* V3Mo in Fm-3m: RPA@r²SCAN ΔH_mix from the Im-3m end members Mo and V -65.13 meV per atom